{"compound": "Si(001)/SiO₂ interface model B, O migration path NH-Si(4+)-SiH₂ (two O replaced by NH and SiH₂, around #23, Si-O-Si 151 and 169 deg)", "method": "PET-MAD (a learned potential)", "reaction energy of the hop [eV]": -3.98, "hopping barrier [eV]": 1.23}
{"compound": "N hopping along Si¹⁺-B(for O)-P(for Si³⁺) at a Si(001)/SiO2 interface, model B (across 31: Si-O-Si 167°) at +8.5% strain", "method": "PET-MAD (a learned potential)", "reaction energy of the hop [eV]": -0.691, "hopping barrier [eV]": 2.44}
{"compound": "N hop via Si(0)-Si(3+)-S (S replacing O, Si(110)/SiO₂ interface, model A, entry no. 43, r(Si-Si) = 2.37 Å, θ(Si-O-Si) = 145°) at strain ε = -1.2%", "method": "PET-MAD (a learned potential)", "reaction energy of the hop [eV]": 1.78, "hopping barrier [eV]": 2.51}
{"compound": "sulfur diffusion via the O–Si⁴⁺–O path around site 21 (∠Si–O–Si = 150° and 141°) in model B of the +5.0%-strained Si(001)/SiO₂ interface", "method": "PET-MAD (a learned potential)", "reaction energy of the hop [eV]": -0.551, "hopping barrier [eV]": 1.35}
{"compound": "O hopping along Si⁴⁺-O-Si⁴⁺ in amorphous SiO2, model D (across 40: Si-O-Si 142°)", "method": "HSE06", "reaction energy of the hop [eV]": 0.000490, "hopping barrier [eV]": 1.65}
{"compound": "O hopping along NH(for O)-Si⁴⁺-CH2(for O) at a Si(001)/SiO2 interface, model B (around 9: Si-O-Si 137° and 151°)", "method": "PET-MAD (a learned potential)", "reaction energy of the hop [eV]": -2.23, "hopping barrier [eV]": 1.54}
{"compound": "Si migration along the Si⁰-Si³⁺-O path at the Si(001)/SiO₂ interface under +6.0% strain (model A, entry 1, Si-Si bond length 2.39 Å, Si-O-Si bond angle 118°)", "method": "PET-MAD (a learned potential)", "reaction energy of the hop [eV]": 2.23, "hopping barrier [eV]": 2.32}
{"compound": "C jump across site 33 (∠Si–O–Si = 149°) in Si(111)/SiO₂ interface model A along C–C–C (C substituting for Si³⁺, O and Si⁴⁺, in that order)", "method": "PET-MAD (a learned potential)", "reaction energy of the hop [eV]": -0.0723, "hopping barrier [eV]": 2.47}